Simulation summary

Compound; Case; Method; Remark; Result
gaseous VPhCl3; name: trichloro(phenyl)vanadium; binary-encounter-Bethe (BEB) theory on Hartree-Fock orbitals with an ωB97M-V threshold; not checked against measurements; "maximum total electron-impact ionization cross section 23.5 Å²; electron ionization (EI) cross-section peak energy 76 eV"
gaseous SiEtCl; name: chloro(ethyl)silicon; binary-encounter-Bethe (BEB) theory on G0W0 levels//ωB97X-D3(BJ); this method missed its lab check; maximum total electron-impact ionization cross section 13.2 Å²